DFT results

We ran r2SCAN+rVV10 on a (1 1 2) slab of triclinic IrGe4As3 (No. 1) and found that its surface energy is 1.3 J/m2.

We ran r2SCAN on a (1 0 -1) slab of monoclinic Ge3Te2O12 (No. 14) and found that its surface energy is 1.1 J/m2.

We ran r2SCAN+rVV10 on a (1 1 0) slab of monoclinic HfTi2O6 (No. 12) (remark: perhaps lowered by a distortion) and found that its surface energy is 1.1 J/m2.

When a (1 1 0) slab of monoclinic NaSbSe2 (No. 15) is calculated with r2SCAN+rVV10, the surface energy is 0.3 J/m2.

When a (0 1 0) slab of orthorhombic Ni23Ge6Se4 (No. 21) (no spin) is calculated with r2SCAN, the surface energy is 0.2 J/m2.

We ran r2SCAN on the (001) surface of NaAlSe2 (Cc) and found that its surface energy is 0.3 J/m2.

When a (10-12) slab of hexagonal CrVN2 (No. 194) is calculated with r2SCAN, the surface energy is 2.6 J/m2.

We ran r2SCAN+U on a (2 1 3) slab of scheelite-type YVO4 (No. 88) and found that its surface energy is 1.1 J/m2.

We ran r2SCAN on a (0 1 0) slab of orthorhombic Zn2TiSnN4 (No. 31) and found that its surface energy is 1.0 J/m2.

When a (1 1 0) slab of tetragonal ordered LiZnGa0.5Al0.5As2 (No. 121) is calculated with r2SCAN, the surface energy is 0.6 J/m2.

We ran r2SCAN+rVV10 on the (100) surface of iridarsenite (IrAs2) (P21/c) and found that its surface energy is 1.5 J/m2.

We ran r2SCAN on a (0 1 2) slab of orthorhombic ordered Ta0.75Nb0.25As (No. 25) and found that its surface energy is 2.2 J/m2.

When the (001) surface of W3TeSe5 (Cm) is calculated with r2SCAN+rVV10, the surface energy is 0.2 J/m2.

When the (1-10) surface of Se5S (P1) is calculated with r2SCAN+rVV10, the surface energy is 0.2 J/m2.

When a (1 0 0) slab of tetragonal Ta4Mo2Ni16Ge7 (No. 139) (no spin) is calculated with r2SCAN, the surface energy is 2.1 J/m2.

When the (103) surface of HfTi2Si6 (Cmcm) is calculated with r2SCAN, the surface energy is 1.7 J/m2.